Ca₃RhCu(001) surface in Pmmn, 19.4 Å film / r²SCAN / mean distance to the nearest neighbour 2.758 Å / distance between the film's outermost nuclei 18.36 Å / shortest distance between two atoms 2.442 Å
SrZnSb2 in P4/nmm, Y substituting for Sr, 1 in 8 / MS1 (remark: doubtful: it includes the strain energy of another functional's geometry) / substitution energy 0.05 eV